According to PBE+D3(BJ), a 2D form of Sn3SeS5 [R3] (layer count 1) has an average nearest-neighbor distance of 2.593 Å, a geometric thickness (center to center of the outermost atoms) of 3.116 Å and a cell length a of 6.380 Å.